First-principles data

When the (11-20) surface of CsGeSbBr6 in P312 (10.8 Å film) is calculated with DFT-PBEsol, the mean distance to the nearest neighbour is 2.757 Å, the distance between the film's outermost nuclei is 9.879 Å and the shortest distance between two atoms is 2.470 Å.
When a (101̄0)-oriented film of La₃Bi₂Se (lanthanum bismuth selenide) (thickness ≈ 12 Å, indices referred to the ordered cell, As substituted for the outermost Bi) is calculated with DFT-PBEsol, the mean distance to the nearest neighbour is 2.969 Å, the height between the outermost atoms is 9.748 Å and the distance from a replaced site to the nearest atom of the rest of the film is 2.834 Å.
When a 2D sheet of Sb₂SeTe₂ in C2/m (layer number N = 1) is calculated with HSE06+D3, the mean distance to the nearest neighbour is 2.903 Å, the height between the outermost atoms is 7.376 Å, the lattice constant a is 4.164 Å and the lattice constant b is 21.64 Å.
We ran DFT (r2SCAN) on the intermetallic IrCo(112̄0) surface in P6̄m2 (5.3 Å thick film) and found that its mean distance to the nearest neighbour is 2.490 Å, its distance between the film's outermost nuclei is 3.681 Å and its shortest distance between two atoms is 2.477 Å.
When the (101̄0) facet of SrMgPt₂Si₂ (strontium magnesium platinum silicide) in P3̄m1 (11.0 Å thick film) is calculated with DFT (r2SCAN), the mean distance to the nearest neighbour is 2.566 Å, the distance between the film's outermost nuclei is 9.598 Å and the shortest distance between two atoms is 2.266 Å.
When a (010)-oriented film of IrTe₅ (iridium telluride) (~8 Å thick, outermost Te replaced by S) is calculated with DFT-PBEsol, the mean distance to the nearest neighbour is 2.530 Å, the height between the outermost atoms is 5.799 Å and the distance from a replaced site to the nearest atom of the rest of the film is 2.222 Å.
We ran hybrid DFT (HSE06) on the ordered InGaS₀.₅Te₂.₅(010) surface in Cm (4.2 Å thick film) and found that its mean distance to the nearest neighbour is 2.563 Å, its distance between the film's outermost nuclei is 4.046 Å and its shortest distance between two atoms is 2.438 Å.
When the (010) facet of Sc₃FeC₄ (scandium iron carbide) in Immm (4.3 Å thick film) is calculated with DFT (r2SCAN), the mean distance to the nearest neighbour is 1.755 Å, the distance between the film's outermost nuclei is 3.064 Å and the shortest distance between two atoms is 1.321 Å.
When the ordered In₀.₂₅Ga₀.₇₅As₀.₂₅Sb₀.₇₅(112̄0) surface in R3m (4.3 Å thick film) is calculated with DFT (r2SCAN), the mean distance to the nearest neighbour is 2.558 Å, the distance between the film's outermost nuclei is 3.189 Å and the shortest distance between two atoms is 2.398 Å.
We ran r²SCAN+D3(BJ) on a 2D sheet of NbWTe₄ (niobium tungsten telluride) in Cm (thickness of 2 layers) and found that its mean distance to the nearest neighbour is 2.733 Å, its height between the outermost atoms is 10.73 Å and its mean spacing of the layers is 6.934 Å.
We ran hybrid DFT (HSE06) on the (100) facet of BaY₂NiO₅ (barium yttrium nickel oxide) in Immm (5.6 Å thick film) (remark: not the ground state) and found that its mean distance to the nearest neighbour is 2.162 Å, its distance between the film's outermost nuclei is 4.318 Å and its shortest distance between two atoms is 1.905 Å.
We ran DFT-PBEsol on the (001) surface of MoInO4 in P21/c (3.6 Å film) and found that its mean distance to the nearest neighbour is 1.892 Å, its distance between the film's outermost nuclei is 2.896 Å and its shortest distance between two atoms is 1.783 Å.
When the (110) facet of Au₅Cu₄Ge (gold copper germanide) in P4/mmm (8.8 Å thick film) is calculated with DFT (r2SCAN), the mean distance to the nearest neighbour is 2.640 Å, the distance between the film's outermost nuclei is 6.785 Å and the shortest distance between two atoms is 2.596 Å.
We ran DFT (r2SCAN) on the intermetallic HfFePtAl(110) surface in F4̄3m (10.9 Å thick film) and found that its mean distance to the nearest neighbour is 2.651 Å, its distance between the film's outermost nuclei is 8.992 Å and its shortest distance between two atoms is 2.595 Å.
We ran DFT-PBEsol on the intermetallic FePtCu(100) surface in Imm2 (5.4 Å thick film) and found that its mean distance to the nearest neighbour is 2.498 Å, its distance between the film's outermost nuclei is 3.904 Å and its shortest distance between two atoms is 2.454 Å.
We ran DFT (r2SCAN) on the intermetallic NbRuNiAl(110) surface in F4̄3m (4.3 Å thick film) and found that its mean distance to the nearest neighbour is 2.464 Å, its distance between the film's outermost nuclei is 2.177 Å and its shortest distance between two atoms is 2.415 Å.